the CsCl-type NiAl(110) / 3.4 O atoms per nm² / CsCl-type NiAl(110) junction, listed from the bottom up, close-packed rows parallel / DFT-r2SCAN (remark: an idealized interface) / mean Bader charge of the interlayer's O atoms -1.80 e / nearest-neighbour O–Al spacing (minimum) 1.89 Å / nearest-neighbour O–Ni spacing (minimum) 1.96 Å
interface between two L1_2-Al3Sc(111) slabs with 3.5 interfacial O atoms per nm², listed from the bottom up, close-packed rows parallel, the two leads aligned / DFT-r2SCAN (remark: an idealized interface) / mean Bader charge of the interlayer's O atoms -1.83 e / nearest-neighbour O–Al spacing (minimum) 1.79 Å / nearest-neighbour O–Sc spacing (minimum) 2.10 Å
bcc Mo(110) / about 7 Å of melt-quenched MoO2 / fcc Rh(111) junction, the lowest in energy of 3 small samples, listed from the bottom up, matched at 14:15 surface cells, strained by up to 1.7%, each crystal's close-packed rows turned from the last one's by 11° / DFT-r2SCAN (remark: a learned potential made the glass) / mean Bader charge of the interlayer's O atoms -1.10 e / mean Bader charge of the interlayer's Mo atoms 1.85 e
bcc Mo(001)/O/bcc Mo(001) junction with 28.5 O atoms per nm², listed from the bottom up, close-packed rows parallel / DFT-r2SCAN (remark: an idealized interface; a lower structure may exist) / mean Bader charge of the interlayer's O atoms -1.15 e / nearest-neighbour O–Mo spacing (minimum) 1.97 Å
MnP-type PtSi(010)–O–MnP-type PtSi(010) junction with 3 O atoms per nm², listed from the bottom up, close-packed rows parallel / DFT-r2SCAN (remark: an idealized interface; a lower structure may exist) / mean Bader charge of the interlayer's O atoms -1.73 e / nearest-neighbour O–Si spacing (minimum) 1.63 Å / nearest-neighbour O–Pt spacing (minimum) 3.06 Å
Cu/Cu via interface, fcc (001) on both sides, with 3.5 O atoms/nm² at the interface, listed from the bottom up, close-packed rows parallel / DFT-r2SCAN (remark: an idealized interface) / mean Bader charge of the interlayer's O atoms -1.10 e / nearest-neighbour O–Cu spacing (minimum) 1.94 Å
the B20 CoSi(001) / 2.6 O atoms per nm² / B20 CoSi(001) junction, listed from the bottom up, close-packed rows parallel / DFT-r2SCAN (remark: an idealized interface) / mean Bader charge of the interlayer's O atoms -1.65 e / nearest-neighbour O–Si spacing (minimum) 1.69 Å / nearest-neighbour O–Co spacing (minimum) 1.97 Å
the bcc Mo(110) / 15.5 O atoms per nm² / hcp Ru(0001) junction, listed from the bottom up, matched at 14:15 surface cells, strained by up to 1.4%, each crystal's close-packed rows turned from the last one's by 11° / DFT-r2SCAN (remark: an idealized interface; a lower structure may exist) / mean Bader charge of the interlayer's O atoms -1.18 e / nearest-neighbour O–Mo spacing (minimum) 2.04 Å / nearest-neighbour O–Ru spacing (minimum) 3.46 Å
bcc W(110)/fcc Cu(111) interface with 3 O atoms/nm², listed from the bottom up, matched at 14:18 surface cells, strained by up to 1.3%, each crystal's close-packed rows turned from the last one's by 6° / DFT-r2SCAN (remark: an idealized interface) / mean Bader charge of the interlayer's O atoms -1.18 e / nearest-neighbour O–Cu spacing (minimum) 1.96 Å / nearest-neighbour O–W spacing (minimum) 1.97 Å
CsCl-type RuAl(110)–O–CsCl-type RuAl(110) junction with 3.2 O atoms per nm², listed from the bottom up, close-packed rows parallel / DFT-r2SCAN (remark: an idealized interface) / mean Bader charge of the interlayer's O atoms -1.45 e / nearest-neighbour O–Al spacing (minimum) 1.81 Å / nearest-neighbour O–Ru spacing (minimum) 2.13 Å
Ir/Ir via interface, fcc (111) on both sides, with 6.9 O atoms/nm² at the interface, listed from the bottom up, close-packed rows parallel, the two leads aligned / DFT-r2SCAN (remark: an idealized interface) / mean Bader charge of the interlayer's O atoms -0.84 e / nearest-neighbour O–Ir spacing (minimum) 1.94 Å